Computed values

PdTi2Te4 (C2/m, monoclinic) | PET-OMat-S (machine-learned potential) | formation energy from the elements: -0.64 eV/atom
Ru5Ir (Amm2, orthorhombic) | GGA-PBEsol | formation energy from the elements: -0.04 eV/atom
Pb7Se5Te2 (R3m, rhombohedral) | GGA-PBEsol | formation energy from the elements: -0.26 eV/atom
NiWAs2 (P63/mmc) | r²SCAN | formation energy from the elements: -0.15 eV/atom
InGa3N2As2 (Cmm2, orthorhombic) | PET-OMAD-S (machine-learned potential) | formation energy from the elements: -0.09 eV/atom
Mo2Ir3Zn (P4/mmm) | MACE-MPA-0 (machine-learned potential) | formation energy from the elements: -0.29 eV/atom
KSrSb (P63/mmc, hexagonal) | GGA-PBEsol | formation energy from the elements: -0.79 eV/atom
TiMo2TaTe8 (Pmm2, orthorhombic) | vdW-DF2 (remark: doubtful: it includes the strain energy of another functional's geometry) | formation energy from the elements: -0.08 eV/atom
Sc5Mn4Cu (P4/mmm, tetragonal) | r²SCAN (remark: doubtful: it includes the strain energy of another functional's geometry) | formation energy from the elements: 0.03 eV/atom
Sr2Ti3O8 (C2/m, monoclinic) | HSE | formation energy from the elements: -3.28 eV/atom
CuAu2Sn4 (R-3m, rhombohedral) | r²SCAN | formation energy from the elements: -0.05 eV/atom
Fe3Pt5CoNi (Pm, monoclinic) | PET-OMat-S (machine-learned potential) | formation energy from the elements: -0.20 eV/atom
TiMoReS6 (P3m1, trigonal) | LAK (remark: doubtful: it includes the strain energy of another functional's geometry) | formation energy from the elements: -0.88 eV/atom
CaRuFeP2 (I-4m2, tetragonal) | GGA-PBEsol | formation energy from the elements: -0.93 eV/atom
MgMoMn2B4 (Pmmm) | SevenNet-l3i5 (machine-learned potential) | formation energy from the elements: -0.36 eV/atom
Fe3RhSi4 (R3, rhombohedral) | vdW-DF-cx (remark: doubtful: it includes the strain energy of another functional's geometry) | formation energy from the elements: -0.58 eV/atom